Calculations on Al on B's site next to C on B's site in h-BN (P63/mmc) (at the measured lattice, charge 0, spin 1/2, about C1 symmetry, nucleus: C with 3 N at 1.37 to 1.43 Å, part of the defect and with the most spin) with r2SCAN on HSE06 geometries yield a Voronoi atomic spin population ρ of 0.538 electrons.
With HSE06 on r2SCAN geometries, we obtain for an H atom (neighbours In at 1.85 Å (which has 5 O), In at 2.10 Å (4 O); nearest O at 2.49 and 2.51 Å) at an O vacancy holding one H (charge -1; as H on metal; the missing O was bonded to 3 In and 1 Zn; nearest metals In at 2.0 Å, Zn at 2.2 Å, In at 2.3 Å, In at 2.3 Å and Ga at 3.0 Å) in amorphous InGaZnO_x (In/Ga/Zn molar ratio 3/1/1) (remark: such values missed their lab check, which had only other elements; a learned potential made the glass; it may ionize in a larger cell; metals trap two of the electrons, and in HSE06 such forms are almost never as stable as charge +1; includes a lasting rearrangement of the glass) a C_Q(²H) of 0.039 MHz and a quadrupole asymmetry parameter η of 0.55.
Calculations on an O atom (bonded to 3 Ga and 1 Zn; 3.49 Å from the defect) at an O vacancy holding one H (charge +1; as H on metal; the missing O was bonded to 1 Ga and 3 Zn; nearest metals Zn at 1.9 Å, Zn at 1.9 Å, Ga at 2.0 Å, Zn at 2.4 Å and Zn at 3.7 Å) in amorphous ternary oxide containing gallium and zinc in a mole ratio of 1 to 1 with HSE06 on r2SCAN geometries (remark: such values missed their lab check; a learned potential made the glass; the sign means little, as η is near 1) yield a C_Q (e²qQ/h) of ¹⁷O of -2.74 MHz.
With HSE06 on r2SCAN geometries, we obtain for an In atom (with a share of the trapped electrons; neighbours O at 2.19 and 2.22 Å; nearest metal Ga at 3.28 Å; 2.49 Å from the defect) at an O vacancy holding one H (charge -1; as H on metal; the missing O was bonded to 1 In and 2 Ga; nearest metals Ga at 1.8 Å, Ga at 2.0 Å, In at 2.5 Å, Zn at 3.3 Å and Ga at 3.4 Å) in amorphous In-Ga-Zn oxide (In:Ga:Zn = 1:4:1) (remark: such values missed their lab check, which had only other elements; a learned potential made the glass; it may ionize in a larger cell; metals trap two of the electrons, and in HSE06 such forms are almost never as stable as charge +1) an indium-115 quadrupolar coupling C_Q of 333 MHz and a quadrupole asymmetry parameter η of 0.66.
Calculations on gaseous SiMe2(nBu) (name: butyldimethylsilicon) with G0W0@ωB97X-D3(BJ)//ωB97X-D3(BJ) (remark: not checked against measurements) yield a binding energy of occupied level 19, counted from the highest, with levels of like energy grouped of 22.5 eV, a binding energy of occupied level 20, counted from the highest, with levels of like energy grouped of 23.3 eV and a binding energy of occupied level 21, counted from the highest, with levels of like energy grouped of 25.2 eV.
Calculations on hydrogen interstitial near the interface between orthorhombic HfO2(100) and amorphous SiO2 (6.4 Å into the amorphous SiO2 from interface 1, bonded to 1 O at charge +1, bonded to 1 Si at charge -1) with r²SCAN (remark: one site in one model; a metastable level in HSE06; the H stays a proton, with its electrons on the stack's own atoms; its depth differs with its charge; the same calculation in HSE06 missed its lab check) yield an ε(0/-1) − E_VBM (orthorhombic HfO2) of 2.93 eV.
Calculations on an N atom (bonded to 1 H at 1.02 Å and 2 Si at 1.75 to 1.81 Å; 2.7 Å from the defect's centre; 2.2 Å into the amorphous Si3N4 from the interface at the N face (000-1) of Al0.25Ga0.75N) at an N vacancy (charge -1; 3.7 Å into the amorphous Si3N4 from the interface at the N face (000-1) of Al0.25Ga0.75N) in a stack of Si3N4 on the polar faces of Al0.25Ga0.75N with HSE06 ΔSCF (remark: atoms' shifts narrowly missed their lab check; one small model of the interface; includes this model's interface dipole) yield a ΔE_B(N 1s) with respect to the mean E_B inside the Al0.25Ga0.75N without the defect of 0.32 eV.
Calculations on the reaction CH3CH2I* → CH2CH2I* + H* on Ru(0001) precovered with 2.9 TMM per nm² (1.02 nm² cell, tmm: trimethylenemethane) with r2SCAN+rVV10//rev-vdW-DF2 (remark: the same calculation in rev-vdW-DF2 missed its lab check on clean surfaces' barriers; further bonds break past the saddle) yield an intrinsic activation energy of the surface step, from the adsorbed reactant of 0.72 eV and an apparent activation energy relative to the gas-phase reactant of 0.32 eV.